Calculated properties

DFT (LDA) gives In$_4$PN$_2$Sb [P$\bar{4}$m2, tetragonal] a DOS within ~0.2 eV of E$_F$ of 0.246 states/eV per atom. HISS predicts that NbPd2Al [P4/mmm] (at 4 GPa) has a softest optical mode frequency at q = 0 (negative if unstable) of 122.4 1/cm. DFT (LDA) predicts that ordered Ba$_{0.5}$Ca$_{0.5}$Te [P4/mmm, tetragonal] has a mean atomic volume of 36.2 A^3/atom. PET-OMAD-S (machine-learned potential) gives Cu$_2$InScO$_4$ [C2/m, monoclinic] an isotropic average of the lattice thermal conductivity tensor at 300 K of 8.794 W/mK and an average κ$_L$ at 300 K (isotopically pure) of 8.833 W/mK. PBEsol+U gives Zr$_3$MnO [Pm$\bar{3}$m, cubic] (ε_[110] = -2%, uniaxial) a DOS within ~0.2 eV of E$_F$ of 0.949 states/eV per atom, a spin polarization ratio near the Fermi energy of -32.18 % and a highest spin moment of any atom of 4.279 Bohr magnetons. HSEsol predicts that NbRu$_3$ [R$\bar{3}$m, rhombohedral] has a calculated E$_{gap}$ of 0.00 eV. In the lab, NbRu3 (phase not stated) shows a band gap of 0 eV (a metal, no gap). RPA@r2SCAN gives B$_4$P$_2$BiSb [P$\bar{4}$m2, tetragonal] a formation energy from the elements of 0.15 eV atom⁻¹. PET-OMat-S (machine-learned potential) gives Hf$_2$Nb$_2$CN$_2$ [Imm2, orthorhombic] a softest optical mode frequency at q = 0 (negative if unstable) of 132.2 1/cm. DFT-PBEsol gives In2GeS [R-3m] (on the lattice of In2SiS) a softest optical mode frequency at q = 0 (negative if unstable) of 90.97 1/cm. DFT-HSE06 gives Fr$_4$AgAu$_3$S$_4$ [C2/m, monoclinic] (remark: doubtful: it includes the strain energy of another functional's geometry) a mixing energy relative to FrAgS and FrAuS in the Cmcm structure of -0.639 meV atom⁻¹. DFT-r2SCAN gives LaAgCdSb$_2$ [P3m1, trigonal] (pressurized to 2 GPa) (remark: without LO-TO splitting) a highest phonon wavenumber at q = 0 (without LO–TO splitting) of 151 1/cm. DFT (LDA) gives Cs$_2$AsF$_5$ [I4mm, tetragonal] a calculated smallest valence-to-conduction band gap at the same k-point of 4.769 eV. DD-r2SCANH gives boron monoselenide [R3m, rhombohedral] a calculated E$_{gap}$ of 2.89 eV. DFT-HSE06 gives LuCuSn [P6$_3$mc, hexagonal] a mean atomic volume of 20.8 A^3/atom. DD-PBE0 predicts that Na2AsF5 [I4mm] has a calculated smallest valence-to-conduction band gap at the same k-point of 9.525 eV. BLYP gives Rb$_2$SeCl$_4$Br$_2$ [I4/mmm, tetragonal] a mean atomic volume of 35.0 A^3/atom.